DFT results

Calculations on NbMo2Ru9 in P-3m1 with r2SCAN yield a density of states within about 0.4 eV of the Fermi energy of 0.957 states/eV per atom, a frequency of the highest optical mode at Γ in the computed cell of 227.4 cm⁻¹ and a mixing energy relative to NbRu3 and MoRu3 in the Pm-3m structure of -3.444 meV per atom.